Computed values

Q: What does DFT-PBEsol give for perovskite YTiO3 (001) (space group Pnma) (10.4 Å thick film)?
A: The average DOS within approximately ±0.2 eV of the Fermi level is 0.578 states/eV per atom.